| Crystal | Functional | Calculated band gap [eV] |
|---|---|---|
| cubic ZrOS | HSE06 | 3.56 |